Computed values

[r2SCAN meta-GGA] CoSi2 (fluorite, C1), Σ11 (113)[1-10] symmetric tilt GB, Cl on Co site, solute swapped for a Co atom 3.5 Å from the plane of the boundary, one per 0.94 nm² of boundary area (remark: not checked against measurements): solute binding energy relative to a substitutional site in bulk CoSi2, negative if bound = 0.98 eV